formula, symmetry, method, ħω_p [eV], rms electron group velocity at E_F [×10⁵ m/s], ρ_0λ product [×10⁻¹⁶ Ω m²], min. plasma freq. [eV], ħω_p (max) [eV], resistivity–mean free path product along the best axis [×10⁻¹⁶ Ω m²]
Ni₂FePdO₆, R3, r2SCAN+U, 0.80, 1.24, 102, 0.73, 0.92, 80.7
Sc₅Pd₄Cu, P4/mmm, r2SCAN, 5.52, 5.72, 9.63, 4.53, 5.95, 8.40
EuCdPb, P6₃mc, r2SCAN, 1.46, 4.28, 105, 1.05, 1.63, 87.3
Zr₂Ru₅AlB₂, P4/mbm, r2SCAN, 3.47, 3.34, 15.8, 2.60, 4.76, 9.59